Ga4BAs3Sb2(11-20) slab (R3m), 8.0 Å film by vdW-DF3-opt2 => electron affinity χ 4.38 eV
CaSe2O5(001) slab (C2/c), 8.0 Å film by r2SCAN+D3(BJ) => electron affinity χ 2.51 eV
RbBaBr3(100) slab (Pmmn), 7.3 Å film by HSE12s => electron affinity χ 1.40 eV
LaBrI2 (P21/m), (110) surface, 11.6 Å film by DFT-r2SCAN => electron affinity χ 4.10 eV